* CH$_{3}$CH$_{2}$OH* dissociation to CH$_{3}$CH$_{2}$O* and H* on the Ru(0001) surface at a Cp precoverage of 1.9 nm⁻², slab cell with a surface area of 1.59 nm²: rev-vdW-DF2 (remark: this method missed its lab check on clean surfaces' barriers; any barrier to entering the layer is left out) energy of the transition state relative to the gas-phase reactant -0.16 eV